Computed values

We ran EV93 on ordered Cd0.75Zn0.25Se0.75Te0.25 (#6) and found that its CBM effective mass is 0.12 m₀.